Simulation summary

- tetragonal Al3 Mo1 Ru4 (I4/mmm), neutral vacancy on the Mo sublattice (VMo), 32-site supercell: HSE06 (remark: doubtful) mean density of states in a window of roughly ±0.4 eV centred on E_F 0.436 states/eV per atom
- monoclinic Au3 Ca2 Y1 (C2/m), La dopant on an Y site (LaY), 1 of 4 replaced: r2SCAN+SOC mean density of states in a window of roughly ±0.4 eV centred on E_F 0.549 states/eV per atom